DFT results

When the reaction N2H4 → NHNH2* + H* (dissociative adsorption) on clean α-quartz SiO2(0001) terminated with Si–O–Si bridges (lateral cell size 1.44 nm²) is calculated with HSE06-D3(BJ)//r²SCAN+rVV10 (remark: not checked against measurements), the initial-state adsorption energy ΔE_ads (negative if energetically favourable) is -0.33 eV and the E_product − E_separated reactants at the lowest-energy site found is -0.25 eV.

We ran rev-vdW-DF2//r²SCAN+rVV10 on the reaction BCl3(g) → BCl2* + Cl* (dissociative adsorption) at the two atoms of the upper terrace's last dimer (bare Si and bare Si) on H-covered Si(001)-(2×1) with rebonded SB step edges, apart from the reacting sites (lateral cell area of 4.73 nm²) (remark: not checked against measurements; a bare dimer is flat rather than buckled in some state) and found that its binding energy before reaction (negative if bound) is -0.29 eV and its product energy referenced to the separated reactants is -2.18 eV.